DFT results

With MS-PBEl, we obtain for GaAl₅Ni₄Pt₂ (I4mm) (pair in the far arrangement) (remark: doubtful: it includes the strain energy of another functional's geometry) a pair interaction energy E_int (negative values indicate attraction) of 0.229 eV.

With r²SCAN+rVV10, we obtain for Zr₃PTe₁₄ (P1) (pair in the far arrangement) (remark: doubtful: it includes the strain energy of another functional's geometry) a pair interaction energy E_int (negative values indicate attraction) of -0.046 eV.

Calculations on Hf2ScNb5C8 (Cmmm) (far pair) with r²SCAN+SOC (remark: doubtful: it includes the strain energy of another functional's geometry) yield a pair interaction energy E_int (negative values indicate attraction) of 0.059 eV.

With SevenNet-0 (machine-learned potential), we obtain for Sc2PdPt8Bi (Cm) (close pair) a pair interaction energy E_int (negative values indicate attraction) of -0.160 eV.

Calculations on Mo₃Sc₁₅N₁₆F₂ (P-1) (dopants on nearby sites) with LDA (remark: doubtful: it includes the strain energy of another functional's geometry) yield a pair interaction energy E_int (negative values indicate attraction) of 0.575 eV.

With r²SCAN, we obtain for Nb₂Zr₄Hf₂CN₇ (C2/m) (dopants on nearby sites) (remark: doubtful) a pair interaction energy E_int (negative values indicate attraction) of 0.100 eV.

Calculations on Pt₄Zr₂S₆AsSe₅ (Cm) (dopants on nearby sites) with PET-OMAD-S (machine-learned potential) (remark: doubtful: it includes the strain energy of another functional's geometry) yield a pair interaction energy E_int (negative values indicate attraction) of -0.057 eV.

With r²SCAN+SOC, we obtain for Re₂Ta₉Si₁₆ (C2) (dopant pair: middle) (remark: doubtful: it includes the strain energy of another functional's geometry) a pair interaction energy E_int (negative values indicate attraction) of -0.956 eV.

Calculations on W4Ir4MnCo7 (Cm) (close pair) with r²SCAN (remark: doubtful: the reference from which the result counts may be unsound) yield a pair interaction energy E_int (negative values indicate attraction) of 0.194 eV.

Calculations on Ga₁₉Al₂Ir₆Sc₃ (P1) (pair in the far arrangement) with HSE (remark: doubtful: it includes the strain energy of another functional's geometry) yield a pair interaction energy E_int (negative values indicate attraction) of -0.255 eV.

Calculations on Mo₆VTa₉ (P4mm) (dopant pair: middle) with HSE (remark: doubtful: it includes the strain energy of another functional's geometry) yield a pair interaction energy E_int (negative values indicate attraction) of -0.028 eV.

With r²SCAN+SOC, we obtain for CdZn₁₅S₁₀Te₆ (Cm) (dopants on nearby sites) (remark: doubtful: it includes the strain energy of another functional's geometry) a pair interaction energy E_int (negative values indicate attraction) of -0.015 eV.

Calculations on ZnIn6P5As2 (C2) (middle pair) with GGA-PBEsol yield a pair interaction energy E_int (negative values indicate attraction) of 0.077 eV.

Calculations on PbSn₅SiO₈ (Imm2) (pair in the far arrangement) with TM (remark: doubtful: it includes the strain energy of another functional's geometry) yield a pair interaction energy E_int (negative values indicate attraction) of -0.100 eV.

Calculations on Pb₁₂Mg₃Te₂S₁₀Se₃ (Cm) (dopant pair: middle) with GGA-PBEsol yield a pair interaction energy E_int (negative values indicate attraction) of -0.025 eV.

With EAM (force field), we obtain for Ag₉Cu₂Ti₁₆ (C2/m) (pair in the far arrangement) a pair interaction energy E_int (negative values indicate attraction) of 0.011 eV.